Compound	Case	Method	Remark	Result
α-cristobalite SiO2(101) with 4.9 single silanols per nm²	I atom (in H2ISi; bonded to Si; accepting an H bond from O) of the adsorbed product of the step O-H* + SiH2I2 → O-SiH2I* + HI, coverage 0.61 per nm²	HSE06 ΔSCF on r²SCAN+rVV10 geometries	its lab check passed, but had no case like this; the product may have lower forms	core-level I 3d5/2 binding energy (from the vacuum level of the adsorbate-free surface, calibrated to one measured line) 626.26 eV
O(2×2)/Ru(0001) surface with hcp-site O at 1/4 ML coverage	I atom (bonded to 3 Ru of the surface) of reacted HI (split into I (on Ru) and H (on Ru)), adsorbed at an areal density of 0.99/nm²	PBEsol ΔSCF on r²SCAN+rVV10 geometries	its lab check passed, but had no case like this; other products may be lower	core-level I 3d5/2 binding energy (from the Fermi level, calibrated to one measured line) 619.79 eV